DFT results

[SOGGA] CdCl2Mn (space group C2/m, monoclinic): ΔEf = -0.57 eV/atom
[DFT (r2SCAN)] AgMo4Pt3 (space group Cmm2, orthorhombic): ΔEf = -0.10 eV/atom